First-principles data

With PET-MAD-S 1.6 (machine-learned potential), we obtain for AlZnPS (R3m) a bulk modulus of 76 GPa.
Calculations on Sr4Y3Sc5O16 (Pm) with GGA-PBEsol yield a static dielectric constant of 21.2.
With optB88-vdW, we obtain for Ga₂TeSe (R3m) a bulk modulus of 33 GPa.
Calculations on PtMo₄ (R-3m) with GGA-PBEsol yield a volume of 15.3 Å³/atom.
With GGA-PBEsol, we obtain for Si₃Se₄ (Pbam) (+0.8% [010] uniaxial strain) (remark: doubtful: it relaxed to a cell whose proportions differ from the given one's by over 8%; without LO-TO splitting) a highest zone-center phonon frequency of 381 cm-1.
Calculations on Na6S2Se (I4/mmm) with HSE yield a computed band gap of 3.24 eV.
With r²SCAN, we obtain for AsNO (Cc) a volume of 15.0 Å³/atom.
With r²SCAN+SOC, we obtain for Hf3InN4 (Pm-3m) a density of states within about 0.4 eV of the Fermi level of 0.261 states/eV per atom.
Calculations on CaCuO2 (P4/mmm) (+1.6% biaxial strain in the (110) plane, other dimensions held) with HSE yield a computed band gap of 0.00 eV. Experiment gives unstrained CaCuO2 (P4/mmm) a band gap of 1.5 eV.
With GFN1-xTB (tight binding), we obtain for GeSiC₂ (P-4m2) (at a pressure of 4 GPa) a volume of 11.5 Å³/atom.
Calculations on B₂PSb (I-42d) with r²SCAN (remark: without LO-TO splitting) yield a highest zone-center phonon frequency of 753 cm-1.
Calculations on Ge3Se4O2 (P1) with GGA-PBEsol yield a static dielectric constant of 13.8.
Calculations on CaAlGa3O7 (P1) (-1% uniaxial strain along [010]) with HSE yield a longest distance from O to its first shell of neighbours of 1.888 Å and a mean transverse strain of 0.364 %.
Calculations on Co2RhNi3Cd6 (Immm) (on the lattice of Co2RhNi3Zn6) with DFT-LDA yield a density of states within about 0.4 eV of the Fermi level of 0.626 states/eV per atom.
With r²SCAN, we obtain for Hf2TiZrN4 (P2/m) a mean distance from the Zr site to its 6 nearest neighbours of 2.267 Å.
Calculations on full-Heusler GaFe₂Ta with DFT-LDA yield a computed band gap of 0.00 eV.